{"formula": "NiGaAl", "sg": "F-43m, #216", "xc": "HSE06 hybrid DFT", "lowest zone-centre optic mode frequency (negative when imaginary) [1/cm]": 208.2}
{"formula": "Sc2InAl2N5", "sg": "R-3m, #166", "case": "P = 12 GPa", "xc": "r2SCAN meta-GGA", "lowest zone-centre optic mode frequency (negative when imaginary) [1/cm]": 112.6, "directionally averaged lattice thermal conductivity κL at 300 K [W/m-K]": 19.55, "phonon thermal conductivity κph in the plane normal to c at 300 K [W/m-K]": 22.51, "lattice thermal conductivity κL along c at 300 K [W/m-K]": 13.63, "lattice thermal conductivity (κxx + κyy + κzz)/3 at 300 K with one isotope per element [W/m-K]": 19.57}
{"formula": "Ba2IrZnO6", "sg": "Fm-3m", "case": "-1% biaxial strain in the (001) plane", "xc": "PET-OMat-S (machine-learned potential)", "remark": "not the ground state", "lowest zone-centre optic mode frequency (negative when imaginary) [1/cm]": 91.56}
{"formula": "Zr2SnS2Se4", "sg": "P3m1", "case": "-1.2% uniaxial strain along [11-20]", "xc": "r²SCAN+D3(BJ)", "lowest zone-centre optic mode frequency (negative when imaginary) [1/cm]": 21.13}
{"formula": "NbTiMo2", "sg": "F-43m", "xc": "HSE06 hybrid DFT", "lowest zone-centre optic mode frequency (negative when imaginary) [1/cm]": 188.1}
{"formula": "TaNb4Mo", "sg": "Cmmm, #65", "xc": "DFT (PBEsol)", "lowest zone-centre optic mode frequency (negative when imaginary) [1/cm]": 114.4}
{"formula": "Cs3F2Br", "sg": "P-3m1, #164", "case": "fixed Cs3F2Cl cell", "xc": "DFT (PBEsol)", "lowest zone-centre optic mode frequency (negative when imaginary) [1/cm]": 43.36, "average ε∞": 2.681, "directionally averaged long-wavelength refractive index": 1.637, "birefringence Δn (ne − no)": 0.018}
{"formula": "MgRuGa", "sg": "Pmmm, #47", "xc": "optB88-vdW", "lowest zone-centre optic mode frequency (negative when imaginary) [1/cm]": 141.0}